Crystal; Symmetry; Functional; Result
AgAu5Ga2; #71; r²SCAN; "average Bader charge of Ag 0.22 e; average Bader charge of Au -0.29 e; average Bader charge of Ga 0.62 e"
Ba2Ga6IrNi; #166; r²SCAN; "average Bader charge of Ba 1.18 e; average Bader charge of Ni -0.61 e; average Bader charge of Ir -1.38 e; average Bader charge of Ga -0.06 e"
BiSn2S4; R-3m; r2SCAN+rVV10; "average Bader charge of Bi 1.25 e; average Bader charge of Sn 1.16 e; average Bader charge of S -0.89 e"
Cs2O8PbZr3; #160; r²SCAN; "average Bader charge of Cs 0.85 e; average Bader charge of Pb 1.22 e; average Bader charge of Zr 2.62 e; average Bader charge of O -1.35 e"
Ni2RhCu; I4/mmm; r²SCAN; "average Bader charge of Ni 0.10 e; average Bader charge of Rh -0.31 e; average Bader charge of Cu 0.11 e"
Na2MgHf2Te6; C2/m; r2SCAN+rVV10; "average Bader charge of Na 0.85 e; average Bader charge of Mg 1.65 e; average Bader charge of Hf 1.90 e; average Bader charge of Te -1.19 e"
Ba2La2NiO12Te2; #148; r2SCAN+U; "average Bader charge of Ba 1.63 e; average Bader charge of La 2.20 e; average Bader charge of Ni 1.38 e; average Bader charge of Te 3.39 e; average Bader charge of O -1.32 e"
Br6La4Si; #55; r2SCAN+rVV10; "average Bader charge of La 1.64 e; average Bader charge of Si -2.09 e; average Bader charge of Br -0.75 e"
CLa3Sb; #63; r2SCAN+rVV10; "average Bader charge of La 1.25 e; average Bader charge of C -2.03 e; average Bader charge of Sb -1.72 e"
Pb2Bi2Se2S3; P-3m1; r2SCAN+rVV10; "average Bader charge of Pb 1.05 e; average Bader charge of Bi 1.17 e; average Bader charge of Se -0.66 e; average Bader charge of S -1.04 e"
Ag3BO3; #155; r²SCAN; "average Bader charge of Ag 0.59 e; average Bader charge of B 2.40 e; average Bader charge of O -1.39 e"
Pd3Sn5Y2; #36; r²SCAN; "average Bader charge of Y 1.66 e; average Bader charge of Pd -1.05 e; average Bader charge of Sn -0.04 e"
Cd2OS; #36; r²SCAN; "average Bader charge of Cd 1.10 e; average Bader charge of O -1.21 e; average Bader charge of S -0.99 e"
CoNb2Rh5; #38; r²SCAN; "average Bader charge of Nb 1.44 e; average Bader charge of Co 0.03 e; average Bader charge of Rh -0.58 e"
SrZn3; #59; r²SCAN; "average Bader charge of Sr 1.33 e; average Bader charge of Zn -0.44 e"
CoNpRbS3; #11; r2SCAN+rVV10; "average Bader charge of Rb 0.83 e; average Bader charge of Co 0.66 e; average Bader charge of Np 1.94 e; average Bader charge of S -1.14 e"
H3LaO12S3; #173; r²SCAN; "average Bader charge of La 2.42 e; average Bader charge of H 0.65 e; average Bader charge of S 4.08 e; average Bader charge of O -1.38 e"
Mn2Rb3S4; #15; r2SCAN+rVV10; "average Bader charge of Rb 0.80 e; average Bader charge of Mn 1.19 e; average Bader charge of S -1.20 e"
NbNi5O24P6; #146; r2SCAN+U; "average Bader charge of Ni 1.50 e; average Bader charge of Nb 2.97 e; average Bader charge of P 3.89 e; average Bader charge of O -1.41 e"
Ca2ClFeO3; #129; r2SCAN+U; "average Bader charge of Ca 1.60 e; average Bader charge of Fe 1.82 e; average Bader charge of O -1.40 e; average Bader charge of Cl -0.82 e"
Ca3N2Sn3Sr4; #65; r²SCAN; "average Bader charge of Sr 1.31 e; average Bader charge of Ca 1.36 e; average Bader charge of Sn -1.75 e; average Bader charge of N -2.05 e"
SrPtAl3; Pnma; r²SCAN; "average Bader charge of Sr 1.26 e; average Bader charge of Pt -4.24 e; average Bader charge of Al 0.99 e"
La4Ti5O2S12; Amm2; r²SCAN; "average Bader charge of La 1.98 e; average Bader charge of Ti 1.77 e; average Bader charge of O -1.31 e; average Bader charge of S -1.18 e"
AsFrK2; #225; r2SCAN+rVV10; "average Bader charge of Fr 0.60 e; average Bader charge of K 0.71 e; average Bader charge of As -2.02 e"
Al8CeCo2; #55; r²SCAN; "average Bader charge of Ce 1.15 e; average Bader charge of Co -4.44 e; average Bader charge of Al 0.97 e"
CaGeSe2; #11; r2SCAN+rVV10; "average Bader charge of Ca 1.48 e; average Bader charge of Ge 0.73 e; average Bader charge of Se -1.11 e"
YRh2GaGe; I4mm; r²SCAN; "average Bader charge of Y 1.80 e; average Bader charge of Rh -0.81 e; average Bader charge of Ga 0.04 e; average Bader charge of Ge -0.22 e"
Ca2NiO6Ti; #148; r2SCAN+U; "average Bader charge of Ca 1.61 e; average Bader charge of Ni 1.60 e; average Bader charge of Ti 2.34 e; average Bader charge of O -1.19 e"
CaO13P3V3; #4; r2SCAN+U; "average Bader charge of Ca 1.69 e; average Bader charge of V 2.03 e; average Bader charge of P 3.89 e; average Bader charge of O -1.49 e"
CaO8Ti4; #2; r2SCAN+U; "average Bader charge of Ca 1.66 e; average Bader charge of Ti 2.18 e; average Bader charge of O -1.30 e"
Au7Pd4Zr; #2; r²SCAN; "average Bader charge of Zr 1.90 e; average Bader charge of Pd -0.09 e; average Bader charge of Au -0.22 e"
HfNi2Ti; #11; r²SCAN; "average Bader charge of Hf 1.49 e; average Bader charge of Ti 1.33 e; average Bader charge of Ni -1.41 e"